Computed values

1. triniobium aluminide (Pm$\bar{3}$n, No. 223), suspended 0.92 nm diameter [110]-oriented nanowire, 28 atoms per unit cell, composition Al$_7$Nb$_{21}$: RPBE on rescaled r²SCAN geometries (remark: functionals differ widely on its moments) density of states at the Fermi level 0.764 states/(eV atom)
2. amorphous In-Ga-Zn oxide (In:Ga:Zn = 1:3:2), In atom (bonded to 4 O; to 5 O without the defect; 2.30 Å from the defect) at an O vacancy (charge +2; the missing O was bonded to 2 In, 1 Ga and 1 Zn; nearest metals Zn at 2.2 Å, In at 2.3 Å, In at 2.3 Å, Ga at 2.9 Å and Ga at 3.2 Å): LAK on r²SCAN geometries (remark: such values missed their lab check, which had only other elements; a learned potential made the glass; the sign means little, as η is near 1) ¹¹⁵In C_Q 259 MHz
3. the first intermediate in the aqueous cleavage of the Si-O bond of SiF3-OSi(OH)3 (a cluster model of SiO2) by HF, 2 further explicit waters, etchant at 1 mol/L, associative path; at this point: adduct: B3LYP-D4/C-PCM distance between the central Si and the leaving O 1.651 angstrom
4. Ga-Zn-O in the amorphous phase (Ga:Zn at. ratio 1:5), O atom (bonded to 1 Ga and 3 Zn; 3.43 Å from the defect) at interstitial H (charge -1; as a hydroxyl; nearest metals Zn at 2.2 Å, Zn at 2.4 Å, Zn at 2.4 Å, Zn at 2.4 Å and Zn at 2.8 Å): DFT (r2SCAN) (remark: such values missed their lab check; a learned potential made the glass; it may ionize in a larger cell; metals trap two of the electrons, and in HSE06 such forms are almost never as stable as charge +1; includes a lasting rearrangement of the glass) C_Q(¹⁷O) -2.66 MHz, η (EFG) 0.60
5. amorphous indium gallium zinc oxide with an atomic ratio of In:Ga:Zn = 1:4:1, O atom (bonded to 1 In, 1 Ga and 1 Zn; 3.44 Å from the defect) at an O vacancy holding one H (charge +1; as H on metal; the missing O was bonded to 2 Ga; nearest metals Ga at 1.8 Å, Ga at 2.4 Å, Zn at 2.7 Å, Ga at 2.9 Å and Zn at 3.0 Å): HSE06 on r²SCAN geometries (remark: such values missed their lab check; a learned potential made the glass) C_Q(¹⁷O) 6.09 MHz
6. Ni atom inserted into amorphous SnO$_2$, q = +3, E$_F$ = E$_g$/2 above the VBM, average of the lowest-energy sites of all cells: HSE06 on r²SCAN geometries (remark: not checked against measurements; a learned potential made the glass) solution energy relative to a free nickel atom -7.68 eV
7. RuAl (Pm-3m), Ca migration by the vacancy mechanism, on Ru's site, paired with a vacancy of Ru: DFT (r2SCAN) (remark: not checked against measurements; an upper bound; activation energies built on it missed their lab check) E$_m$ (3D) 2.28 eV, highest saddle-point energy for solute jumps, relative to the most stable solute–vacancy pair 0.88 eV
8. near-interface Ga dangling bond (three N neighbours) with an extra Cl, Si$_3$N$_4$ on polar-face Al$_{0.25}$Ga$_{0.75}$N, depth 0.6 Å in Al$_{0.25}$Ga$_{0.75}$N from interface 1 between metal-polar (0001) Al$_{0.25}$Ga$_{0.75}$N and Si$_3$N$_4$: hybrid DFT (HSE06) (remark: one site in one model; the passivant also bonds to other atoms; this method missed its lab check) isotropic hyperfine coupling constant A$_{iso}$ of the 14N nucleus with the most spin density, charge state +1 29.7 MHz
9. bare Ge(100), with buckled dimers (p(2×2)), F atom (in F4W; bonded to W; F-W 1.84 Å; one of 2 alike) of the adsorbed product of the step WF5* → WF4* + F* (earlier: WF6 dissociates at its bond to F), coverage 0.78 per nm²: r²SCAN ΔSCF on r²SCAN+rVV10 geometries (remark: not checked against measurements; the product may have lower forms) initial-state component of the F 1s binding energy shift with respect to F bound to W in gaseous WF$_6$ -1.46 eV
10. the gas-phase dissociative ionization e⁻ + InCl2(NC4H8) → InCl(NC4H8)⁺ (as loosely held pieces) + Cl + 2 e⁻, ligand: pyrrolidino: CCSD(T)//ωB97X-D3(BJ) (remark: not checked against measurements) thermochemical threshold at 0 K 8.57 eV
11. elemental silicon-I, Li–Au complex (Li$_{\mathrm{i}}$–Au$_{\mathrm{Si}}$), lowest-energy configuration for each charge state: DFT (r2SCAN) defect relaxation volume in charge state -1 at E$_F$ = E$_{VBM}$ 8.6 Å^3, relaxation volume (charge state -1, electron reservoir at the CBM) 11.5 Å^3, biaxial strain coefficient of the defect formation energy ((001) plane, tensile positive), lowest value over all orientations, charge state -1, Fermi energy at the valence-band edge -76 meV/%, biaxial strain coefficient of the defect formation energy ((001) plane, tensile positive), highest value over all orientations, charge state -1, Fermi energy at the valence-band edge -61 meV/%, dE_f/dε for uniaxial stress ∥ [110] (ε > 0 in tension, q = -1, E$_F$ = E$_{VBM}$, min. over orientations) -62 meV/%, maximum strain derivative of the defect formation energy over orientations, uniaxial tension along [110], charge state -1, Fermi level at the VBM 4 meV/%
12. amorphous SiO$_2$ surface carrying 4.1 × 10¹⁴ OH/cm², band of the Si-O stretch of OH bonded to Si (the higher in wavenumber of 2 such; 2 modes per cell) at the reacting site before the step O-H* + O-Hf(C5H5)(NMe2)2* → (O)2Hf(C5H5)(NMe2)* + HNMe2 (earlier: HfCp(NMe2)3 binds at O-H and loses NMe2 as HNMe2), lateral cell size 1.5 nm²: rev-vdW-DF2 (remark: one small patch, and a learned potential made the glass) mean bond length ⟨r⟩ of the stretching bonds 1.613 angstrom